Crystal, Symmetry, Case, Method, Remark, Result
indium gallium zinc oxide, P2/m, "pair made of Li on the Zn site and the F interstitial, chemically ordered cations, lowest-energy relaxed structure in each charge state", r2SCAN meta-GGA, the pair may not be bound; not checked against measurements, (-/2-) CTL above the VBM 0.74 eV; pressure coefficient of ε(-1/-2) − EV -8 meV/GPa; pressure coefficient of the energy separation from the (-1/-2) level up to the CBM 28 meV/GPa
a free-standing (111) film of 4 cation layers cut from cubic (Fm-3m) ZrO2, -, "bare, held to its symmetry", r2SCAN+rVV10, not checked against measurements; keeps its phase only while its symmetry is held, "effective coordination number (ECN) in cation layer 1 from the surface, top and bottom averaged 7.0; effective coordination number (ECN) in cation layer 2 from the surface, top and bottom averaged 8.0"
the gas-phase oxidative addition WCp2 + CH3OH → WH(CH3O)Cp2, -, -, ωB97X-D3(BJ), -, entropy of the singlet transition state relative to the separated reactants at 298 K and 1 bar -190.8 J/(mol K); ZPE contribution to ΔH‡ relative to the separated reactants on the singlet surface -0.5 kJ/mol
"gallium zinc oxide (amorphous, 2 Ga per 1 Zn)", -, "O atom (bonded to 1 Ga and 2 Zn; 3.32 Å from the defect) at an O vacancy (charge 0; the missing O was bonded to 2 Ga and 1 Zn; nearest metals Ga at 1.5 Å, Ga at 1.7 Å, Zn at 2.2 Å, Ga at 3.2 Å and Ga at 3.3 Å)", HSE06 on r2SCAN geometries, such values missed their lab check; a learned potential made the glass, NQCC C_Q for ¹⁷O 5.12 MHz
gas-phase reaction AsBr3 + H2O → AsBr2(OH) + HBr, -, -, r2SCAN-D4//PBE0-D3(BJ), not checked against measurements; the barrier from the reactants' complex may be much higher, single-step enthalpy of the transition state relative to separated reactants at 298 K 46.9 kJ/mol
Cl in place of one Mo atom 2.4 Å below the Si-terminated hexagonal MoSi2(10-11) surface, -, Cl relaxes off the site, r2SCAN+rVV10 on rescaled rev-vdW-DF2 geometries, "the same calculation in rev-vdW-DF2 missed its lab check on pure metals; metastable, as a structure with a displaced host atom lies over 1 eV lower", Cl_Mo defect formation energy with chemical potentials fixed by gas-phase HCl minus ½ H2 for Cl and the elemental solid for Mo 5.91 eV
the aqueous oxidation of the Si-C bond of Si(OSiH3)3-CH3 (a cluster model of a low-k organosilicate) by H2SO5, -, "3 further explicit waters, etchant at 1 mol/L, its parts already together, multistep oxidation", ωB97M-V/C-PCM//B3LYP-D4, "this method missed its lab check; probably too high, as this functional overestimates saddles with a long O-O bond", Δ‡G at 25 °C (greatest increase from the reactants or any preceding local minimum) 171.7 kJ/mol; log10(k_Eyring/s⁻¹) per bond at 25 °C with 1 mol/L pre-associated etchant -17.3
bare silicon (001) surface with a 2×1 reconstruction, -, "band of the symmetric Si-H stretch of SiH2 bonded to Si (one mode per cell) at the reacting site after the step Si2H6(g) → Si2H5* + H* (at the two atoms of one dimer (bare Si and bare Ge)), lateral cell size 2.4 nm²", DFT (PBEsol), "not checked against measurements; the product may have lower forms; rough, from few k-points", IR band intensity per simulation cell (sum over both field directions parallel to the surface) 9.0 km/mol